ZnZrN [P3m1] / r²SCAN / mass density 6.24 g/cc / energy relative to competing phases 631 meV per atom / energy of cohesion 4.65 eV atom⁻¹ / density of states at the Fermi level 0.38 per eV per atom
Ti3Ta3Mn6Ge5Si [Amm2], element: Si, hole: whole / r2SCAN, with a whole hole (remark: may be 1 to 2 eV off in a magnet with no gap) / first-inflection energy of the silicon K absorption edge with a full 1s core hole 1838.7 eV / energy of the first absorption maximum at the silicon K edge in the full-core-hole (FCH) approximation 1842.8 eV / energy of the strongest Si K-edge peak (full core hole) 1842.8 eV